sapphire (aluminum(III) oxide), Ca-Cl pair (Ca_Al–Cl_O), ground-state configuration in each charge state | HSE06 (remark: the supercell may bias an open shell's anisotropy; not checked against measurements) | lowest eigenvalue of the elastic dipole tensor in charge state +1, with the Fermi level at the VBM (positive for lattice expansion): 29.1 eV | elastic dipole tensor, middle principal component, q = +1, EF at VBM, positive if the defect expands the lattice: 34.0 eV | highest principal component of the elastic dipole tensor, P_max (charge state +1, Fermi level at the valence band maximum, positive for expansion of the host): 47.1 eV
diamond cubic Si (Fd-3m), Ga on Si's site next to Pt on Si's site, in its lowest form at each charge | r2SCAN (remark: the spin is unsure) | lowest eigenvalue of the elastic dipole tensor in charge state -1, with the Fermi level at the VBM (positive for lattice expansion): -5.8 eV | elastic dipole tensor, middle principal component, q = -1, EF at VBM, positive if the defect expands the lattice: -3.9 eV | highest principal component of the elastic dipole tensor, P_max (charge state -1, Fermi level at the valence band maximum, positive for expansion of the host): 11.8 eV
baddeleyite-type hafnium(IV) oxide, Si-Li pair (Si_Hf–Li_i), ground-state configuration in each charge state | r2SCAN (remark: not checked against measurements) | lowest eigenvalue of the elastic dipole tensor in charge state -1, with the Fermi level at the VBM (positive for lattice expansion): 7.3 eV | elastic dipole tensor, middle principal component, q = -1, EF at VBM, positive if the defect expands the lattice: 10.1 eV | highest principal component of the elastic dipole tensor, P_max (charge state -1, Fermi level at the valence band maximum, positive for expansion of the host): 21.7 eV
cubic diamond (carbon), Zr substitutional (Zr_C), ground-state configuration in each charge state | r2SCAN | lowest eigenvalue of the elastic dipole tensor in charge state -1, with the Fermi level at the VBM (positive for lattice expansion): 44.0 eV | elastic dipole tensor, middle principal component, q = -1, EF at VBM, positive if the defect expands the lattice: 44.0 eV | highest principal component of the elastic dipole tensor, P_max (charge state -1, Fermi level at the valence band maximum, positive for expansion of the host): 54.3 eV
4H-carborundum, C-Sc pair (C_Si–Sc_Si), ground-state configuration in each charge state | HSE06 (remark: not checked against measurements) | minimum principal component of the elastic dipole tensor for q = 0 (positive = expansive): -2.6 eV | P2 (q = 0), elastic dipole tensor eigenvalue with P1 ≤ P2 ≤ P3 (positive for expansion): 2.2 eV | maximum eigenvalue of the elastic dipole tensor Pij for q = 0 (positive = expansive): 19.2 eV
rhombohedral lanthanum aluminium oxide (R-3c), Be interstitial (Be_i), ground-state configuration along the migration path | r2SCAN (remark: rough, as the host's stress is far from linear; a rival form or path lies close; not checked against measurements) | lowest eigenvalue of the elastic dipole tensor in charge state +2, with the Fermi level at the VBM (positive for lattice expansion): 1.9 eV | elastic dipole tensor, middle principal component, q = +2, EF at VBM, positive if the defect expands the lattice: 8.5 eV | highest principal component of the elastic dipole tensor, P_max (charge state +2, Fermi level at the valence band maximum, positive for expansion of the host): 33.2 eV
HfZrO4 (Pc), Sc on Hf's site next to W on Hf's site, an ordered alloy, in its lowest form at each charge | DD-r2SCAN (remark: not checked against measurements) | lowest eigenvalue of the elastic dipole tensor in charge state +1, with the Fermi level at the VBM (positive for lattice expansion): -10.3 eV | elastic dipole tensor, middle principal component, q = +1, EF at VBM, positive if the defect expands the lattice: -6.7 eV | highest principal component of the elastic dipole tensor, P_max (charge state +1, Fermi level at the valence band maximum, positive for expansion of the host): -1.1 eV
wurtzite gallium mononitride, Os-on-Ga substitution (Os_Ga), ground-state configuration in each charge state | HSEsol (remark: not checked against measurements) | lowest eigenvalue of the elastic dipole tensor in charge state +1, with the Fermi level at the VBM (positive for lattice expansion): 0.8 eV | elastic dipole tensor, middle principal component, q = +1, EF at VBM, positive if the defect expands the lattice: 6.6 eV | highest principal component of the elastic dipole tensor, P_max (charge state +1, Fermi level at the valence band maximum, positive for expansion of the host): 6.6 eV